{"formula": "Hg4CdSe2Te3", "sg": "Imm2", "xc": "PET-OMat-S (machine-learned potential)", "bulk modulus [GPa]": 36}
{"formula": "AgTlS (silver thallium sulfide)", "sg": "P4/nmm", "xc": "rev-vdW-DF2", "bulk modulus [GPa]": 36}
{"formula": "In₂SiGeO₇", "sg": "P2₁", "xc": "GGA-PBEsol", "bulk modulus [GPa]": 135}
{"formula": "ordered CaGa₂Se₃.₅S₀.₅", "sg": "Pm", "xc": "GGA-PBEsol", "bulk modulus [GPa]": 38}
{"formula": "Cd2AsBr", "sg": "I-42d", "xc": "HISS", "bulk modulus [GPa]": 34}
{"formula": "Te₄SbAs₃I₄", "sg": "Cm", "xc": "rVV10", "bulk modulus [GPa]": 23}
{"formula": "Lu-Zr-Rh compound Lu₂ZrRh", "sg": "P4/mmm", "xc": "GGA-PBEsol", "bulk modulus [GPa]": 89}
{"formula": "Cu₃ScIn₂O₆ (copper scandium indium oxide)", "sg": "C2/m", "xc": "PET-OMAD-S (machine-learned potential)", "bulk modulus [GPa]": 136}